transition-state theory on HSE06-D3(BJ)//r2SCAN+rVV10 gives the reaction H2(g) + Cl* → H* + HCl(g) (exchange with a surface group; the two bonds swap partners) at a surface Si atom at a step's edge on bilayer-stepped 4H-SiC(000-1), otherwise H-saturated (neighbouring Si site occupied by H, cell area 2.62 nm²) (remark: not checked against measurements) a lg(r/s⁻¹) per free surface site, gas → TS, 1 Torr, 1100 °C of -4.3, a lg(r/s⁻¹) per free surface site, gas → TS, 1 Torr, 1350 °C of -2.8 and a lg(r/s⁻¹) per free surface site, gas → TS, 1 Torr, 1600 °C of -1.7.

transition-state theory on RPBE//r2SCAN+rVV10 predicts that the etch step (*Si)3Si• + CF4(g) → (*Si)3SiF + CF3(g) (the dangling bond taking F from CF4) on Si(111), with one H on each top Si atom (1.15 nm² cell) (remark: r2SCAN+rVV10 missed its lab check on barriers; semilocal DFT tends to lower or remove radicals' barriers) has a common logarithm of the rate in s⁻¹ per empty site for crossing the barrier from the gas at 1 Torr and 25 °C of -16.8, a common logarithm of the rate in s⁻¹ per empty site for crossing the barrier from the gas at 1 Torr and 250 °C of -8.1 and a common logarithm of the rate in s⁻¹ per empty site for crossing the barrier from the gas at 1 Torr and 600 °C of -3.2.

transition-state theory on HSE06-D3(BJ)//r2SCAN+rVV10 with a ωB97M-V cluster correction gives the etch step (*O)SiF3 + Cl2(g) → *OCl + SiClF3(g) (Cl2 breaking the last Si-O back bond; once the site has reacted with 1 HF) on α-quartz SiO2(0001) with 9.7 geminal silanols per nm² (1.44 nm² cell) (remark: r2SCAN+rVV10 missed its lab check on barriers; a lower path may exist) a common logarithm of the rate in s⁻¹ per empty site for crossing the barrier from the gas at 1 Torr and 25 °C of -57.4, a common logarithm of the rate in s⁻¹ per empty site for crossing the barrier from the gas at 1 Torr and 250 °C of -32.1, a common logarithm of the rate in s⁻¹ per empty site for crossing the barrier from the gas at 1 Torr and 600 °C of -18.4, a decadic logarithm of the barrier-crossing rate constant in s⁻¹ from the adsorbed state at 25 °C of -50.7 and a decadic logarithm of the barrier-crossing rate constant in s⁻¹ from the adsorbed state at 250 °C of -24.2.

transition-state theory on RPBE//r2SCAN+rVV10 gives the reaction Ge2H6(g) → GeH3* + GeH3* (dissociative adsorption; the two halves go to facing atoms of two dimer rows) at whichever two nearby dimer atoms give the lowest path (bare Ge and bare Ge) on clean Ge(001)-2×1 (2.56 nm² cell) (remark: r2SCAN+rVV10 missed its lab check on barriers) a lg(r/s⁻¹) per free surface site, gas → TS, 1 Torr, 300 °C of -7.8, a lg(r/s⁻¹) per free surface site, gas → TS, 1 Torr, 400 °C of -6.4 and a lg(r/s⁻¹) per free surface site, gas → TS, 1 Torr, 500 °C of -5.4.